First-principles data

Crystal  Space group  System  Theory  Remark  Result
M-YTaO4  C2/c, #15  +3% uniaxial strain along [100], other dimensions held  DFT-PBEsol  -  energy relative to the unstrained cell 9.026 meV/atom; uniaxial stress, positive in tension 7.529 GPa
Pd-In compound Pd2In3  P-3m1, #164  -2.4% uniaxial strain along [0001]  MACE-MPA-0 (machine-learned potential)  -  energy relative to the unstrained cell 5.547 meV/atom; uniaxial stress, positive in tension -3.795 GPa
Pb2MgSnSe4 (lead magnesium tin selenide)  P2/m, #10  -  DFT-PBEsol  without LO-TO splitting  top optical phonon 183 cm-1
Rh-Pt compound RhPt3  Pm-3m, #221  -  vdW-DF  -  density of states within about 0.2 eV of the Fermi level 2.026 states/eV per atom
ordered Cs1.5Rb0.5AuP  Pm, #6  -1.5% biaxial strain in the (001) plane  DFT-PBEsol  -  calculated smallest direct gap 0.693 eV
ordered In0.6Ga0.4As0.8Sb0.2  R3m, #160  -  DFT (r2SCAN)  -  lowest optical phonon at the zone centre (negative if imaginary) 29.62 cm⁻¹
Ge4C  R3m  -  MACE-MPA-0 (machine-learned potential)  -  lowest optical phonon at the zone centre (negative if imaginary) 40.08 cm⁻¹
Pd-Cu-Ga compound PdCuGa2  P4/mmm, #123  -  DFT (r2SCAN)  -  energy of formation -0.28 eV/atom